Computed values

crystal, space group, system, theory, density of states at the Fermi level [states/(eV atom)]
RhAl, Pm-3m, "suspended 0.57 nm diameter [110]-oriented nanowire, 8 atoms/cell, cell formula Al4Rh4", PBEsol on rescaled r²SCAN geometries, 0.459
NbP, I41md, "free-standing (112) slab, 0.44 nm thick,, 4 atomic layers thick, inequivalent surfaces, Nb termination on top", PBEsol + non-self-consistent spin-orbit coupling on rescaled r²SCAN geometries, 0.138